DFT results

Ba2BiNbO6 in R-3, no. 148 by r2SCAN+rVV10 -> magnetization M 0.00 μB per atom
Co3CuN in Pm-3m, no. 221 by PBEsol+DMFT at 600 K with a fixed double counting, paramagnetic -> DMFT spectral gap in the paramagnetic state 0.0 eV, DMFT mass enhancement 2.71, Sommerfeld coefficient γ per formula unit from DMFT 105.1 mJ/(mol K²), maximum instantaneous local moment along a single axis (DMFT) 1.60 μB, largest screened local moment along one axis from paramagnetic DMFT 0.84 μB